Mo1 N5 Ti4 (space group I4/mmm, No. 139) | SevenNet-0 (machine-learned potential) | lowest optical phonon frequency at Γ (imaginary shown as negative) 52.80 cm^-1
C54 TiGe2 (space group Fddd), +3% uniaxial strain along [010] | DFT-r2SCAN | maximum first-shell bond length around germanium 3.001 Å | mean ε_trans -0.245 %
TiSnPt2S8 (space group C2/m), +1.6% uniaxial strain along [001] | DFT-PBEsol | me* 0.36 m₀
FeSb2O6 (space group P-31m) | DFT-r2SCAN | shear sound speed (polycrystalline) 3.150 km/s | ΘD (elastic) 461.2 K
Ir3 Mn1 Sc2 (space group P-3m1, No. 164) | DFT-PBEsol | mean density of states in a window of roughly ±0.2 eV centred on EF 0.405 states/eV per atom | spin polarization near EF 61.94 % | highest spin moment of any atom 3.620 μ_B
Hg4 Se2 Te5 Zn3 (space group R3m, No. 160), +1.5% shear strain between [1-100] and [0001] | BEEF-vdW | strain energy 0.288 meV atom⁻¹ | shear stress τ 0.191 GPa
HPC-bismuth oxide | DFT-r2SCAN | theoretical minimum vertical band gap 2.038 eV; vs measured: Bi2O3 (β, tetragonal, P-421c): band gap = 2.58 eV
Ag1 Au2 Pd4 (space group C2, No. 5), Imm2 order | EAM (force field) | mean atomic volume 15.6 A^3/atom
Al1 Pb1 Pd2 (space group P2_1/c, No. 14) | DFT-PBEsol | mean density of states in a window of roughly ±0.4 eV centred on EF 0.334 states/eV per atom | Voigt–Reuss–Hill shear modulus 38.64 GPa | Young's modulus (Voigt–Reuss–Hill average) 104.2 GPa | ν (Hill average) 0.348 | longitudinal sound velocity vl (polycrystalline) 4.004 km/s | shear sound speed (polycrystalline) 1.934 km/s
Cu1 Ga2 V1 (space group P4/mmm, No. 123) | DFT-PBEsol | K0 151 GPa
Au3 Bi1 Na2 Rb1 Sb1 (space group R3m, No. 160) | DFT-HSE06 | mean atomic volume 28.3 A^3/atom
Cr1 P1 Pt5 (space group P4/mmm, No. 123) | DFT-PBEsol | mass density 17.00 g/cm3 | average distance from each atom to its closest neighbor 2.516 Å | lattice constant a 3.889 Å | c-axis length 6.836 Å | mean first-shell distance at the Pt site 2.627 Å
Cu3 Mo1 Ti3 (space group R3m, No. 160) | SevenNet-0 (machine-learned potential) (remark: doubtful: it relaxed to a cell whose proportions differ from the given one's by over 8%) | K0 130 GPa
Cd1 Ga1 Mg1 Ti1 (space group Pmmm, No. 47) | PET-OMat-S (machine-learned potential) | mean atomic volume 18.2 A^3/atom
Mg2AgAlTe4 (space group I-42m), -1.5% biaxial strain in the (100) plane | DFT-r2SCAN | me* 0.18 m₀
Ni1 O4 Sr2 (space group I4/mmm, No. 139), spins alternating (110) planes | DFT-PBEsol | mean atomic volume 12.5 A^3/atom
niobium diselenide (NbSe2) (space group Pa-3, No. 205) | LDA (VWN) (remark: doubtful: it includes the strain energy of another functional's geometry) | relative energy vs. the 2H polytype 438.4 meV atom⁻¹
C5 Hf1 Ti4 (space group R-3m, No. 166) | vdW-DF3-opt2 | mean density of states in a window of roughly ±0.2 eV centred on EF 0.150 states/eV per atom
CoF3 (space group Pm-3m) | DFT-r2SCAN (remark: doubtful) | Voigt–Reuss–Hill shear modulus 45.49 GPa | Young's modulus (Voigt–Reuss–Hill average) 121.0 GPa | elastic constant C11 225.2 GPa | elastic constant C12 64.73 GPa | elastic constant C44 30.52 GPa | ν (Hill average) 0.330
Pd1 V5 (space group P4/mmm, No. 123) | PET-OMAD-S (machine-learned potential) | ΔEf -0.10 eV per atom
Cs5HF4 (space group C2/m) | PET-MAD-S 1.6 (machine-learned potential) | K0 21 GPa
Ba2SrY3Ag3Sn3 (space group Imm2), +1% biaxial strain in the (100) plane | DFT-PBEsol | mean density of states in a window of roughly ±0.4 eV centred on EF 0.597 states/eV per atom | strain energy 1.103 meV atom⁻¹ | average in-plane stress (tensile positive) 0.680 GPa
As2 Gd1 Y1 (space group R-3m, No. 166) | DFT-r2SCAN (remark: doubtful: it includes the strain energy of another functional's geometry) | ΔEf -1.79 eV per atom
B1 Co2 Pd1 (space group Cmcm, No. 63) | GAM | theoretical electronic band gap 0.00 eV